Simulation summary

Zn2SCl2 in P-3m1 by rVV10 -> lowest optical phonon frequency at Γ (imaginary shown as negative) -34.24 1/cm
VTiSi in P4/nmm by SCAN -> computed energy gap 0.0 eV
CaAl2S4 in P-42m by HSE12 -> mean atomic volume 25 Å³/atom
RbNbO3 in R3m by GGA-PBEsol -> lowest optical phonon frequency at Γ (imaginary shown as negative) 159.7 1/cm, ⟨ε∞⟩ 5.340, long-wavelength index of refraction (isotropic average) 2.311, optical birefringence (extraordinary minus ordinary) -0.125